DFT results

Task: estimate the rev-vdW-DF2 result for the band of the bend of SiH bonded to Ge and two Si (2 modes per cell) at the reacting site after the step Cl* + H* → HCl(g) (with one atom from each of two neighbouring top atoms that aren't dimerised (SiH-Cl and GeH-H); each site atom also has an outer H) on otherwise hydrogen-saturated 2×1 silicon (001) surface (slab model with a cell area of 2.4 nm²) (remark: the product may have lower forms).
Answer: harmonic band position averaged over modes with intensities as weights 592 cm^-1

Task: estimate the rev-vdW-DF2 result for the band of the Si-O stretch of OH bonded to Si (mixed with the bend of CH bonded to two C and Hf; motion of the slab's own bonds; the lower in wavenumber of 2 such; 2 modes per cell) at the reacting site after the step O-H* + HfCp(NMe2)3 → O-Hf(C5H5)(NMe2)2* + HNMe2 on α-cristobalite SiO2(101) with 4.9 single silanols per nm² (1.6 nm² cell) (remark: such values missed their lab check in r2SCAN+rVV10; the product may have lower forms).
Answer: harmonic band position averaged over modes with intensities as weights 882 cm^-1